Calculated properties

compound, space group, system, functional, remark, result
crystalline GaAlAs2 (P-4m2) with 3.4×10²⁰ cm⁻³ of Be impurities at 3.12% Ga-site occupancy, -, "ordered alloy, periodic array of neutral dopants, at the undoped r2SCAN lattice, no spin-orbit coupling", TASK on r²SCAN geometries, the same calculation in HSE06 missed its lab check, computed doped-minus-undoped band gap difference using the host-like band edges 0.005 eV
clean (2×2)-reconstructed InP(111)A surface, -, "reaction AsH3(g) → AsH2* + H* (dissociative adsorption; AsH2 goes to the In atom and H to the P atom) at two bonded surface atoms (bare In and bare P), 1.80 nm² cell", transition-state theory on ωB97M-V//r²SCAN+rVV10, r2SCAN+rVV10 missed its lab check on barriers, "log10 of the number of barrier crossings per second per free site from the gas at 1 Torr, 400 °C -3.4; log10 of the number of barrier crossings per second per free site from the gas at 1 Torr, 550 °C -2.3; log10 of the number of barrier crossings per second per free site from the gas at 1 Torr, 700 °C -1.4; log10 of the rate constant in s⁻¹ from the adsorbed state at 400 °C 3.8; log10 of the rate constant in s⁻¹ from the adsorbed state at 550 °C 5.3; log10 of the rate constant in s⁻¹ from the adsorbed state at 700 °C 6.4"
"Sr- and W-codoped o-HfO2 (Pca2₁), Sr at 3.12% and W at 3.12% of the cation sublattice", -, "stress-free, one quasi-random Hf30SrWO64 cell, uniform polarization reversal through the tetragonal structure", HSE06 on r²SCAN+rVV10 geometries, the tetragonal structure is distorted, computed electronic band gap (at the transition state) 4.3 eV
reaction ZrF4(g) + Si2Cl6(g) → Zr(SiCl3)F3(g) + SiCl3F(g), -, -, ωB97M-V//ωB97X-D3(BJ), not checked against measurements; an atom bridges the metal and another atom in the product, ΔHr(T = 298 K) 69.2 kJ mol⁻¹; molar Gibbs energy change on reaction at 100 °C and a pressure of 1 bar 59.1 kJ mol⁻¹; molar Gibbs energy change on reaction at 200 °C and a pressure of 1 bar 56.3 kJ mol⁻¹; molar Gibbs energy change on reaction at 300 °C and a pressure of 1 bar 53.4 kJ mol⁻¹; molar Gibbs energy change on reaction at 400 °C and a pressure of 1 bar 50.6 kJ mol⁻¹
zinc blende aluminum arsenide, "F-43m, No. 216", "V_As center, net spin 1 μB at charge +2 and 0 μB at charge +1", DD-r²SCAN, one charge is never the lowest (negative U); such values missed their lab check, "lattice relaxation energy in charge state +2, starting from the relaxed structure of charge state +1 0.68 eV; electron–phonon coupling strength (Huang–Rhys factor) in charge state +2, from the geometry of charge state +1 38; effective phonon energy ħΩ in charge state +2, along the +2/+1 configuration coordinate 17 meV; lattice relaxation energy in charge state +1, starting from the relaxed structure of charge state +2 0.63 eV; electron–phonon coupling strength (Huang–Rhys factor) in charge state +1, from the geometry of charge state +2 33; effective phonon energy ħΩ in charge state +1, along the +2/+1 configuration coordinate 18 meV"
Ge(110) with one F on each top Ge atom, -, "etch step (*Ge)(*GeF)GeF2 + F(g) → (*Ge)GeF3 + *GeF• (F• breaking the Ge-Ge chain bond; once the site has reacted with 1 F2), 1.36 nm² cell", r²SCAN+rVV10, -, "r(Ge–F) for the newly formed bond, product 1.72 Å"
"a free-standing (100) film of 6 cation layers cut from cubic (fluorite, Fm-3m) CeO2", -, with 1 × (3 O replaced by 2 N) on each face per 29 Å² cell, r²SCAN+rVV10, not checked against measurements, "tensile (+) or compressive (−) surface stress along the cell's 5.43 Å axis -3.12 N/m; surface stress ⊥ 5.43 Å cell edge (+ tensile, − compressive) -2.55 N/m; magnitude of the surface stress fxy (x along the 5.43 Å cell edge) 0.00 N/m"
Ru diffusion in bulk Cu, -, -, RPBE, the same calculation in r2SCAN missed its lab check, Em of the substitutional Ru–Cu vacancy pair 1.22 eV
gaseous Ni(EtCp)H, -, name: (ethylcyclopentadienyl)hydridonickel, binary-encounter-Bethe (BEB) theory on G0W0 levels//ωB97X-D3(BJ), not checked against measurements, total electron impact ionisation cross-section at 70 eV 20.6 Å²; total electron impact ionisation cross-section at 100 eV 20.5 Å²; total electron impact ionisation cross-section at 200 eV 17.1 Å²; total electron impact ionisation cross-section at 500 eV 10.6 Å²; total electron impact ionisation cross-section at 1000 eV 6.57 Å²
amorphous In-Ga-O with In:Ga = 1:2, -, "In atom (with a share of the trapped electrons; neighbours O at 2.11, 2.12, 2.24 and 2.24 Å; nearest metal Ga at 2.64 Å; 1.62 Å from the defect) at an O vacancy (charge 0; the missing O was bonded to 2 In and 1 Ga; nearest metals In at 1.6 Å, Ga at 1.8 Å, In at 2.7 Å, Ga at 3.0 Å and Ga at 3.3 Å)", r²SCAN, not checked against measurements; a learned potential made the glass; with the core hole its sign may differ, initial-state In 1s core-level binding energy shift relative to the In average in the defect-free film 0.02 eV; initial-state ΔBE(In 1s) vs. the same atom without the defect 0.20 eV
diamond(100)-(2×1) with 1 H per dimer carbon (2 per dimer), -, "etch step (*C)2(*CH)CH + HF(g) → (*C)2(*CH)CF + H2(g) (HF replacing H), 1.01 nm² cell", transition-state theory on HSE06-D3(BJ)//r²SCAN+rVV10, r2SCAN+rVV10 missed its lab check on barriers, decadic logarithm of the barrier-crossing frequency per vacant site in s⁻¹ from the gas at 1 Torr and 25 °C -62.2; decadic logarithm of the barrier-crossing frequency per vacant site in s⁻¹ from the gas at 1 Torr and 250 °C -33.8; decadic logarithm of the barrier-crossing frequency per vacant site in s⁻¹ from the gas at 1 Torr and 600 °C -18.5; log10 of the rate constant in s⁻¹ for reaction from the adsorbed state at 25 °C -55.9
wurtzite gallium nitride, "P63mc, No. 186", "(Be_Ga + S_N) complex, charge 0, Cs symmetry, local vibrational mode: the 3rd highest of 5, mostly of atoms other than the defect's Be, in a phonon gap", r²SCAN, -, fractional contribution to the kinetic energy of the mode from one sulfur atom located 2.14 Å from the defect beryllium 0.72; normalized kinetic energy distribution (KED) weight of the Ga atom contributing most to the mode out of 3 nearby 0.10; normalized kinetic energy distribution (KED) weight of the Ga atom contributing 2nd most to the mode out of 3 nearby 0.04; squared amplitude of the normalized mass-weighted eigenvector on a nearby Ga atom (3rd largest value among 3 such atoms) 0.04
individual W adatom at the Ru(0001) B-step with triangular microfacets, -, -, transition-state theory on RPBE with PBEsol's prefactor, "the same calculation in r2SCAN+rVV10 missed its lab check on barriers; the adatom is metastable, as it's lower once it enters or rearranges the surface", terrace hopping rate per path at 25 °C 300 s⁻¹; terrace hopping rate per path at 100 °C 29000 s⁻¹; terrace hopping rate per path at 250 °C 5.4e+06 s⁻¹; terrace hopping rate per path at 400 °C 9.8e+07 s⁻¹
B1 magnesium oxide, -, "(N_O + N_O) complex, charge -1, spin 1/2, about D2h symmetry", PBEsol on HSE06 geometries, -, total spin-up minus spin-down population of the Mg atoms 0.07 electrons; total spin-up minus spin-down population of the N atoms 0.83 electrons; total spin-up minus spin-down population of the O atoms 0.10 electrons
polar o-phase (Pca21) Hf0.5Zr0.5O2 (101) film with 8 layers of metal ions and vacuum on both sides, -, "polar axis c, Hf and Zr in alternate planes, 1×2 cell, with 1 × (O²⁻ added on the positive face and O²⁻ taken off on the negative face) per 74 Å² cell", r²SCAN+rVV10, not checked against measurements, "polar displacement at the film centre normalised to bulk, projected on the bulk polarisation direction 112 %; magnitude of the in-plane cation off-centering relative to the anions at the slab center 0.231 Å; polar shift of the cation sublattice against the anion sublattice at the slab center, toward the positive face 0.227 Å"
RuAl(110)/Pca2_1-Hf0.5Zr0.5O2(001)/RuAl(110) heterostructure under short-circuit boundary conditions, -, "8 cation planes thick, ordered alloy, CsCl-type RuAl strained to fit the film, abrupt single-domain model, polarization counted from cubic fluorite, with 1/2 H added for each outermost cation at its top interface, polarized away from the top interface, planes counted from the interface that the polarization points away from", r²SCAN+rVV10, not checked against measurements, N(EF) in cation plane 7 0.0056 per eV per cation; N(EF) in cation plane 8 0.099 per eV per cation
ML SnSe2/ML Al2Se3 vdW heterostructure (Al2Se3 in the polar α-In2Se3 phase), -, "1×1 on 1×1 cells, the polar layer strained to fit, the polar layer's dipole towards SnSe2, which lies on its fourfold side", HSE06 on r²SCAN+rVV10 geometries, not checked against measurements, VBM energy at 0.25 of the Γ→M path referenced to the vacuum level above -5.432 eV; wavefunction weight on layer 1 from the bottom at the valence band edge Ev 100 %; wavefunction weight on layer 2 from the bottom at the valence band edge Ev 0.00 %; conduction band minimum at M relative to the top vacuum level -5.049 eV; wavefunction weight on layer 1 from the bottom at the conduction band edge Ec 3 %; wavefunction weight on layer 2 from the bottom at the conduction band edge Ec 97 %
β-Si3N4(0001) with 6.0 NH2 and 6.0 NH per nm², -, "band of the antisymmetric Si-N stretch of N bonded to Hf and three Si (mixed with the skeletal bend at Si bonded to four N; the higher in wavenumber of 2 such; 4 modes per cell) at the reacting site after the step N-Hf(NH2)(NMe2)2* + NH3 → N-Hf(NH2)2(NMe2)* + HNMe2 (earlier: Hf(NMe2)4 binds at N-H and loses NMe2 as HNMe2, then NH3 replaces the grafted group's NMe2 with NH2, releasing HNMe2), 1.5 nm² cell", r²SCAN+rVV10, such values missed their lab check in r2SCAN+rVV10; the product may have lower forms, lowest harmonic frequency in the band 927 cm^-1; ν̃_harm of the band's highest-wavenumber component 959 cm^-1; harmonic wavenumber for polarization perpendicular to the surface 953 cm^-1; ω_harm (E ∥ surface) 948 cm^-1
"Si0.25Ge0.75(001)-(2×1) with H background coverage around the reaction site, fully strained to Si (−3.0%)", -, "reaction B2H6(g) → BH3* + BH3(g) (dissociative adsorption) at the two atoms of one dimer (bare Si and bare Si), 2.36 nm² cell", RPBE//r²SCAN+rVV10, not checked against measurements; one random arrangement of the alloy, "precursor-state adsorption energy before reaction (negative = bound) 0.24 eV; reaction energy ΔE, separated reactants → separated products 0.31 eV"
single chromium adatom at a close-packed step of Ir(100), -, -, transition-state theory on r²SCAN+rVV10, "this method missed its lab check on barriers; the prefactor is assumed, and may be tenfold off", rate constant k(25 °C) per path for descent of the step by the exchange mechanism 3.8e-14 s⁻¹; rate constant k(100 °C) per path for descent of the step by the exchange mechanism 6.5e-09 s⁻¹; rate constant k(250 °C) per path for descent of the step by the exchange mechanism 0.0061 s⁻¹; rate constant k(400 °C) per path for descent of the step by the exchange mechanism 12 s⁻¹
complex of Co_Mo and a nearby H adatom in unsupported monolayer 2H-MoS2, -, -, HSE06, "the spin is unsure; may be a broken-symmetry spin state; such sites, shapes and spins missed their lab check", net magnetic moment from spin at q = 0 0.0 μB
hydroxylated monoclinic HfO2(-111) with terminal and bridging OH densities of 2.3 and 2.3 nm⁻² respectively, -, "band of the symmetric C-H stretch of CH2 bonded to C and Ga (one mode per cell) at the reacting site after the step O-H* + GaEt3 → O-GaEt2* + C2H6, 1.3 nm² cell", r²SCAN+rVV10, not checked against measurements; the product may have lower forms, "integrated IR absorption intensity per cell, polarised along the surface normal 0.5 km/mol"
oxidation of the Si–Ge bond in Si(GeH3)2(OH)-GeH3 (a cluster model of SiGe) by aqueous H2O2 in the presence of F⁻, -, "3 further explicit waters, etchant at 1 mol/L, its parts already together, multistep oxidation", LC-ωPBE-D3(BJ)/SMD//B3LYP-D4, this method missed its lab check; ωB97M-V's barriers for Ge and SiGe are far above those from measured etch rates, "free energy of activation ΔG_act (25 °C, max. rise from reactants or any prior minimum) 105.6 kJ mol⁻¹; log10(k_Eyring/s⁻¹) per bond at 25 °C with 1 mol/L pre-associated etchant -5.7"
"Al2O3(1-102) (α phase, clean surface)", -, "etch step *OH + *OH → *O + H2O(g) (H2O forming from OH and a neighbouring OH; once the site has reacted with 2 HCl), 1.22 nm² cell", HSE06-D3(BJ)//r²SCAN+rVV10, not checked against measurements; a better way to the gas may need less; the initial surface may have a lower form, "maximum energy increase from any state to any later state along the reaction path, counting desorption 3.93 eV"
sinoite (disilicon dinitride oxide), -, "C_i center, in the lowest form on its migration path", HSE06, a rival form or path lies close; not checked against measurements, "P_min (q = 0), lowest principal value of the elastic dipole tensor Pij (P > 0 for expansion) 2.6 eV; second-largest principal component of the elastic dipole tensor for charge state 0 (positive if the defect expands the lattice) 6.1 eV; largest principal value of the elastic dipole tensor in charge state 0 (positive for lattice expansion) 11.1 eV"
4H-silicon carbide, -, "Ta_Si center, 4H polytype, charge -1, spin 1, on the quasi-cubic site of Si, about C3v symmetry, nucleus: C with 3 Si at 1.83 to 1.84 Å and 1 Ta at 2.07 Å, 2.07 Å from the atom with the most spin, mean of 3 alike", r²SCAN on HSE06 geometries, "rough, as it's sensitive to the k-mesh; in a test radical the isotropic part was over 25% off the all-electron value", carbon-13 contact hyperfine coupling -2.86 MHz; dipolar ¹³C hyperfine coupling constant T (A∥ = a_iso + 2T) 1.20 MHz
"tetragonal (P42/nmc) phase of Hf0.5Zr0.5O2 doped with Ca on 6.25% of cation sites, with 3.12% of the O sites vacant for charge compensation", -, "clamped to the polar phase's (111) plane at 0% biaxial strain, in its own lowest orientation, one quasi-random Hf15Zr15Ca2O62 cell", HSE06 on r²SCAN+rVV10 geometries, "not checked against measurements; the tetragonal cell is distorted, and is tetragonal only on average", "energy of the highest filled state with respect to the polar Pca2_1 film's, with the anions as the alignment reference -0.01 eV; lowest unoccupied level relative to that of the polar Pca21 film, aligned at the anions 0.49 eV"
SiF2CH3* → SiFCH3* + F* on the Ni/Si-terminated NiSi(010) surface (lattice parameters b < a < c), -, -, r²SCAN+rVV10//rev-vdW-DF2, not checked against measurements, reaction energy for separately adsorbed reactants and products -0.52 eV
monoclinic ZrO2, P21/c, "Sc on Zr's site next to Y on Zr's site, charge -1, spin 1/2, about C1 symmetry, nucleus: Zr with 7 O at 2.06 to 2.19 Å, 2.18 Å from the atom with the most spin", DD-PBE0 on HSE06 geometries, this charge is never the stable one; the isotropic part lacks core polarization, "b(⁹¹Zr) (axial hf coupling, A∥ = a + 2b) 0.60 MHz"
gas-phase Ti(C2H5)Cl3 + Zn(C2H5)2 ligand-exchange product complex before dissociation into Ti(C2H5)2Cl2 and Zn(C2H5)Cl, -, singlet, ωB97M-V//ωB97X-D3(BJ), not checked against measurements, ΔH(298 K) relative to separated reactants -50.6 kJ mol⁻¹
ZB gallium arsenide, -, "Pt_Ga center, charge -2, spin 1/2, about Cs symmetry, nucleus: Pt with 4 As at 2.41 to 2.42 Å, part of the defect and with the most spin", DD-PBE0 on HSE06 geometries, "transition-metal guests' couplings missed their lab check; the orbital term is left out, and may be large", b(¹⁹⁵Pt) (A∥ = a_iso + 2b) 213 MHz
reaction RhCp(CO)2* → RhCp(CO)* + CO* on Rh(211) precovered with 7.9 NH per nm², -, 1.78 nm² cell, RPBE//rev-vdW-DF2, "an adsorbate's ring lies on the surface, and has nearly left its metal; the barrier may be too high, as the path starts above the reactants' lowest state", barrier height from the adsorbed reactant to the transition state 0.73 eV